First-principles data

Formula  Symmetry  System  Functional  Remark  Result
CuPt-type In₀.₅Al₀.₅P  -  -  DFT (PBEsol)  without LO-TO splitting  top zone-centre optical mode 418 cm^-1
tetragonal ordered BaHf₀.₅Zr₀.₂₅Ti₀.₂₅O₃  I4mm, no. 107  -1% [100] uniaxial strain  DFT (PBE)  -  effective mass of electrons 0.74 m₀